DFT results

| Crystal | Method | Remark | Maximum possible log10 k∞ at 200 °C, k∞ in s⁻¹ | Maximum possible log10 k∞ at 300 °C, k∞ in s⁻¹ | Maximum possible log10 k∞ at 400 °C, k∞ in s⁻¹ |
|---|---|---|---|---|---|
| the gas-phase reaction AlCl3(NMe3) → AlCl3 + NMe3 | a collision-limit estimate on PBE0-D3(BJ) | not checked against measurements | -1.1 | 2.4 | 4.8 |